[MS-B86bl] NiB (Cmcm), As_Ni defect, site fraction 1/12: density of states within about 0.4 eV of the Fermi level = 0.397 states/eV per atom
[r2SCAN+SOC] Ba2ZnAl7 (P-4m2), V_Ba^{×} defect, simulation box of 40 atoms: density of states within about 0.4 eV of the Fermi level = 0.334 states/eV per atom
[HSE06 hybrid DFT] Y6In2C (Fm-3m), Si_C defect, site fraction 1/4: density of states within about 0.4 eV of the Fermi level = 0.618 states/eV per atom
[r2SCAN+D3(BJ)-ATM+SOC] Ge2Si5C (Cm): density of states within about 0.4 eV of the Fermi level = 0.055 states/eV per atom
[r2SCAN meta-GGA] Ni3Fe (Cm): density of states within about 0.4 eV of the Fermi level = 0.862 states/eV per atom, spin polarisation near the Fermi level = -67.13 %, largest spin moment on one atom = 3.052 μB; vs experiment: Ni3Fe (Cu3Au type, Pm-3m): ordered moment = 2.97 μB (for Fe, ordered, neutron diffraction)
[r2SCAN meta-GGA] Pt2CuIn4 (R-3m), Pd_Pt defect, site fraction 1/8: density of states within about 0.4 eV of the Fermi level = 0.423 states/eV per atom
[DFT-LDA] Mg14InBi (P4/mmm): density of states within about 0.4 eV of the Fermi level = 0.384 states/eV per atom
[r2SCAN meta-GGA] Y4AsP2Se (P2/m), Te_Se defect, site fraction 1/4: density of states within about 0.4 eV of the Fermi level = 0.228 states/eV per atom
[DFT (PBEsol)] VCu5 (P2/m): density of states within about 0.4 eV of the Fermi level = 0.731 states/eV per atom, spin polarisation near the Fermi level = 24.40 %, largest spin moment on one atom = 1.632 μB
[SOGGA] VW3CN3 (P3m1), neutral N interstitial, 32-atom cell: density of states within about 0.4 eV of the Fermi level = 0.336 states/eV per atom
[DFT (PBEsol)] β-MoB2 (R-3m), Ti_Mo defect, site fraction 1/8: density of states within about 0.4 eV of the Fermi level = 0.285 states/eV per atom
[DFT-LDA] L12 TiPd3, Ag_Pd defect, site fraction 1/24 (remark: doubtful): density of states within about 0.4 eV of the Fermi level = 1.126 states/eV per atom
[HSE06 hybrid DFT] CaMg2La (Fm-3m), Ti_Ca defect, site fraction 1/8: density of states within about 0.4 eV of the Fermi level = 0.681 states/eV per atom, spin polarisation near the Fermi level = -0.61 %, net spin moment of the cell = 1.912 μB, largest spin moment on one atom = 1.839 μB
[SCAN+rVV10] Sc4As3Te (Cmmm), Zr_Sc defect (next to 5 As and 1 Te), site fraction 1/16: density of states within about 0.4 eV of the Fermi level = 0.319 states/eV per atom
[TM] SrRuO3 (C2221), Pb substituting for Sr (10-fold site), 1 in 8: density of states within about 0.4 eV of the Fermi level = 0.592 states/eV per atom
[r2SCAN+SOC] Hf2RhAl3 (R-3m): density of states within about 0.4 eV of the Fermi level = 0.674 states/eV per atom
[vdW-DF3-opt2] WPt6Zn (P4/mmm): density of states within about 0.4 eV of the Fermi level = 0.579 states/eV per atom
[HSE06 hybrid DFT] LaYMn4Si4 (P4/mmm), Si_Mn^{×} defect, simulation box of 30 atoms: density of states within about 0.4 eV of the Fermi level = 0.377 states/eV per atom, spin polarisation near the Fermi level = -38.46 %, net spin moment of the cell = 39.52 μB, largest spin moment on one atom = 3.759 μB
[HSE12] TaNiSi (R-3m), Ge substituting for Si, 1 in 8: density of states within about 0.4 eV of the Fermi level = 0.333 states/eV per atom
[r2SCAN meta-GGA] Ta5VC3 (P3m1), v_Ta^{×} defect (site 2 of 5), simulation box of 36 atoms: density of states within about 0.4 eV of the Fermi level = 0.356 states/eV per atom
[HISS] Mg8AuAl2 (Immm): density of states within about 0.4 eV of the Fermi level = 0.287 states/eV per atom
[HSE06 hybrid DFT] Ca4Pd2N (I4/mmm), F_N defect, site fraction 1/5: density of states within about 0.4 eV of the Fermi level = 0.395 states/eV per atom
[HSE06 hybrid DFT] HfWSi (Pnma), Mo_W defect, doped with 25% molybdenum: density of states within about 0.4 eV of the Fermi level = 0.319 states/eV per atom
[optB88-vdW] Zr2TiIr2In3 (Amm2), Ta substituting for Zr, 1 in 6: density of states within about 0.4 eV of the Fermi level = 0.496 states/eV per atom